First-principles data

Task: estimate the r²SCAN result for monoclinic C3NbTaV [C2/m] (C2/m-ordered, unlike-pair fraction 56%).
Answer: computed band-gap energy 0.00 eV

Q: What does PBEsol give for VNbO4 [Pmma] (+3% uniaxial strain along [010])?
A: The DOS near EF (about ±0.4 eV) is 0.429 states/eV per atom, the spin polarization near the Fermi level is 48.98 % and the maximum spin magnetic moment on a single atom is 1.415 μ_B.

Task: estimate the revPBE result for tetragonal Al4CoNi2Pt [I4/mmm] ((001) biaxial strain, ε∥ = -1.5%, ε⊥ = 0).
Answer: net magnetization 0.13 μB per atom

Q: What does PET-OMat-S (machine-learned potential) give for CrMoRu6 [Pmm2]?
A: The volume per atom is 13.8 Å^3/atom.

Task: estimate the PBEsol result for tetragonal HfN4V3 [P4/mmm] (fixed HfTi3N4 cell).
Answer: computed band-gap energy 0.00 eV

Task: estimate the PBE result for SnWO5 [Pm] (at 12 GPa).
Answer: a-axis length 3.698 Å, length of lattice vector b 3.733 Å, unit-cell edge length c 6.406 Å, density ρ 7.190 g/cc and ⟨dNN⟩ 1.894 Å

Q: What does PBEsol give for rutile germanium oxide (P = 5 GPa)?
A: The volume change is -2.068 %.

Task: estimate the PET-MAD-S 1.6 (machine-learned potential) result for monoclinic ordered Cd0.25Zn0.75O [Pm] (biaxially strained by -3% in the (001) plane).
Answer: strain energy Es 10.61 meV/atom and ⟨σ∥⟩ (tension positive) -4.345 GPa

Q: What does HSE06@PBE give for cubic BaBiNaO6Zr [F-43m]?
A: The computed direct gap Eg,dir is 2.801 eV.

Task: estimate the MACE-MPA-0 (machine-learned potential) result for rhombohedral AlGaInO6Sc [R3] (uniaxial strain ε = -3% along [0001]).
Answer: strain energy Es 6.552 meV/atom and longitudinal stress in uniaxial tension (+) or compression (−) -6.276 GPa

Q: What does revTPSS give for trigonal Hf2N4WZr [P-3m1] (fixed ZrWMo2N4 cell)?
A: The computed band-gap energy is 0.00 eV.

Task: estimate the PET-MAD-S 1.6 (machine-learned potential) result for tetragonal ClNPd2 [P42].
Answer: lowest optical-branch frequency at the BZ center (negative for an imaginary mode) 25.87 1/cm

Q: What does PET-OMat-S (machine-learned potential) give for tetragonal Mn2OSe [P-4m2] (biaxially strained by +2% in the (001) plane)?
A: The volume per atom is 19.2 Å^3/atom.

Task: estimate the PBEsol result for a two-dimensional (2D) nanosheet of HfSSe5Sn2 (+1.5% in-plane biaxial strain).
Answer: ionisation energy 6.00 eV

Task: estimate the SevenNet-0 (machine-learned potential) result for Zn2GeSiN4 [Pc].
Answer: incompressibility 176 GPa

Q: What does PBE give for cubic rubidium auride (RbAu) [Pm-3m] (fixed CsAu cell)?
A: The ⟨dNN⟩ is 3.794 Å and the mean distance d_avg of the 8 nearest atoms from the Rb site is 3.794 Å.